r2SCAN+U gives Cl<sub>6</sub>Cs<sub>4</sub>Pu in No. 64 a sizes of spin moments (with spin-orbit coupling, Pu) of 5.33 μB and a net spin moment (with spin-orbit coupling) of 5.86 μB per formula unit.